According to HSE06+D3(BJ), an N vacancy with added F near the interface of h-BN on monolayer MoS2 (1.8 Å into the h-BN from interface 1) (remark: one site in one model; includes a wider rearrangement of the stack; not checked against measurements) has a binding energy (positive if bound) relative to interstitial F 3.2 Å into the h-BN (Fermi level at the VBM of monolayer MoS2) of 5.20 eV and a binding energy (positive if bound) relative to interstitial F 3.2 Å into the h-BN (Fermi level at mid-gap of monolayer MoS2) of 3.37 eV.